We ran r²SCAN+rVV10 on the etch step (*CH2)Si(CH3)3 + H2O(g) → *CH3 + Si(CH3)3(OH)(g) (H2O breaking the last Si-C back bond) on (101)-oriented α-cristobalite SiO₂ with 4.9 single surface silanol groups per square nanometer (lateral cell size: 1.63 nm²) (remark: this method missed its lab check on barriers) and found that its activation barrier relative to the adsorbed reactants is 2.06 eV, its TS energy relative to isolated reactants is 1.38 eV and its reverse activation energy relative to the adsorbed products is 2.85 eV.
We ran r²SCAN on HSE06 geometries on a N substitutional on O neighboring Li at an interstitial site in monoclinic hafnium dioxide (charge -1, spin 1/2, on the O site with 4 Hf at a mean 2.20 Å, about C1 symmetry, nucleus: Hf with 7 O at 2.04 to 2.26 Å, 5.76 Å from the atom with the most spin) (remark: this charge is never the stable one) and found that its atomic spin population (Voronoi partitioning) is 0.016 electrons.